DFT results

Compound; Space group; Case; Functional; Remark; Result
Ca4H2F2Br3Cl; Fmm2; -; r2SCAN+D3(BJ); -; "directional harmonic mean hole mass ⟨1/mh*⟩⁻¹ 1.423 m_0; Hill-averaged shear modulus GH 21.81 GPa; Young's modulus (Voigt–Reuss–Hill average) 52.99 GPa; mixing enthalpy with respect to P4̄m2 Ca₂HFBr₂ and P4̄m2 Ca₂HFCl₂ 5.765 meV/atom; Voigt-Reuss-Hill Poisson ratio ν_VRH 0.215"
tetragonal Ca₄Bi₃SbSe₈F₄; #107; -; r2SCAN+D3(BJ); doubtful: the gap is so narrow that the bands may be inverted; directional harmonic mean hole mass ⟨1/mh*⟩⁻¹ 0.067 m_0
monoclinic Sn₃S₄Se₂; #12; -; rev-vdW-DF2; -; directional harmonic mean hole mass ⟨1/mh*⟩⁻¹ 0.462 m_0
cubic La₃LuAl₄O₁₂; #229; -; HSE06; -; directional harmonic mean hole mass ⟨1/mh*⟩⁻¹ 0.809 m_0
monoclinic TeSe₂; #5; -; r2SCAN+D3(BJ); doubtful; directional harmonic mean hole mass ⟨1/mh*⟩⁻¹ 0.313 m_0
orthorhombic AgCu₂AsS₄; #31; -; MS-PBEl; doubtful; directional harmonic mean hole mass ⟨1/mh*⟩⁻¹ 0.382 m_0
K2NaAu3C6; C2/m; -; PBEsol; -; "directional harmonic mean hole mass ⟨1/mh*⟩⁻¹ 0.742 m_0; Hill-averaged shear modulus GH 20.14 GPa; Young's modulus (Voigt–Reuss–Hill average) 51.91 GPa; maximum phonon frequency at Γ (simulation cell) 1994 cm-1; mixing enthalpy with respect to P4/mmm NaAuC₂ and P4/mmm KAuC₂ 11.84 meV/atom; Voigt-Reuss-Hill Poisson ratio ν_VRH 0.289"
cubic Hf₃ZrMn₄Rh₄Ge₄; #215; -; r2SCAN; -; "directional harmonic mean hole mass ⟨1/mh*⟩⁻¹ 0.266 m_0; mixing enthalpy with respect to F4̄3m ZrMnRhGe and F4̄3m HfMnRhGe -0.248 meV/atom"
trigonal Cs₂KI₃; #164; -; EV93; -; directional harmonic mean hole mass ⟨1/mh*⟩⁻¹ 1.686 m_0
hexagonal germanium diiodide (GeI₂); #186; atomically thin sheet, 2 layers; MS0; -; directional harmonic mean hole mass ⟨1/mh*⟩⁻¹ 1.070 m_0
triclinic Cu₄Al₄TeSe₃S₄; #1; -; PBEsol; doubtful; directional harmonic mean hole mass ⟨1/mh*⟩⁻¹ 0.444 m_0
Au2AsPO8; C2; -; N12; doubtful: it relaxed to a cell whose proportions differ from the given one's by over 8%; "directional harmonic mean hole mass ⟨1/mh*⟩⁻¹ 2.449 m_0; Hill-averaged shear modulus GH 14.68 GPa; Young's modulus (Voigt–Reuss–Hill average) 37.20 GPa; maximum phonon frequency at Γ (simulation cell) 1022 cm-1; mixing enthalpy with respect to C2/c AuPO₄ and C2/c AuAsO₄ 4.614 meV/atom; Voigt-Reuss-Hill Poisson ratio ν_VRH 0.267"
rhombohedral Lu₈O₈H₇F; #160; -; r2SCAN; -; "directional harmonic mean hole mass ⟨1/mh*⟩⁻¹ 1.186 m_0; mixing enthalpy with respect to R3̄m LuOF and R3̄m LuOH 4.460 meV/atom"
monoclinic Cs₄TeSSe₄; #8; -; r2SCAN; -; directional harmonic mean hole mass ⟨1/mh*⟩⁻¹ 2.574 m_0
monoclinic Cs₂PbSnGeTe₄; #8; -; PBEsol; doubtful; directional harmonic mean hole mass ⟨1/mh*⟩⁻¹ 0.404 m_0
Te2Se; R3m; -; r2SCAN+D3(BJ); -; directional harmonic mean hole mass ⟨1/mh*⟩⁻¹ 0.342 m_0
cubic LuAlH₆; #225; -; r2SCAN; doubtful; directional harmonic mean hole mass ⟨1/mh*⟩⁻¹ 0.666 m_0
monoclinic ZrSn₄S₁₀; #12; atomically thin sheet, 2 layers; EV93; -; directional harmonic mean hole mass ⟨1/mh*⟩⁻¹ 0.445 m_0
monoclinic Rb₂TiBr₄I₂; #12; -; AM05; doubtful; directional harmonic mean hole mass ⟨1/mh*⟩⁻¹ 1.503 m_0
orthorhombic Mn₂SeSO₈; #38; -; r2SCAN; -; "directional harmonic mean hole mass ⟨1/mh*⟩⁻¹ 1.253 m_0; largest local spin magnetic moment μ_spin 4.579 μ_B; mixing enthalpy with respect to Cmcm MnSO₄ and Cmcm MnSeO₄ 6.082 meV/atom"
tetragonal Cs₃Ag₂Cl₃IBr; #119; -; PBEsol; -; directional harmonic mean hole mass ⟨1/mh*⟩⁻¹ 0.693 m_0
rhombohedral Cs₃K₂AuAs₂; #166; -; r2SCAN; doubtful; directional harmonic mean hole mass ⟨1/mh*⟩⁻¹ 1.099 m_0
orthorhombic PbCd₃Se₂Te₂; #38; -; r2SCAN; -; directional harmonic mean hole mass ⟨1/mh*⟩⁻¹ 0.683 m_0
monoclinic HfPtS₃Se; #6; atomically thin sheet, 1 layer; GLLB-SC; -; directional harmonic mean hole mass ⟨1/mh*⟩⁻¹ 0.652 m_0